## amorphous InGaZnO₄ with a low mass density of 4.75 g cm⁻³, Ga atom (bonded to 4 O; 3.48 Å from the defect) at interstitial H (charge +1; as a hydroxyl; nearest metals Zn at 2.4 Å, Ga at 2.5 Å, Zn at 2.7 Å, Zn at 3.3 Å and Zn at 3.3 Å)
r2SCAN results
remark: such values missed their lab check; a learned potential made the glass; includes a lasting rearrangement of the glass
⁷¹Ga quadrupole coupling C_Q (eQV_zz/h): -22.9 MHz
η (EFG): 0.68